formula & functional & remark & result \\
\hline
Cr_W–H_ad complex in free-standing monolayer 2H-WS$_2$ & HSE06 & a hybrid suits the metal reservoir poorly; a lower bound, as the guest's own compounds aren't counted; not checked against measurements & E$_f$(X⁰) under W-rich conditions (μ_Cr from bulk bcc Cr, μ_H from gas-phase H$_2$) 2.21 eV; E$_f$(X⁰) under S-rich conditions (μ_Cr from bulk bcc Cr, μ_H from gas-phase H$_2$) -0.53 eV \\
Nb_Mo+V_Te defect complex in free-standing 2H-MoTe$_2$ single layer & r2SCAN+rVV10 & not checked against measurements & formation energy when neutral (from bcc Nb, bcc Mo and solid Te) 1.88 eV \\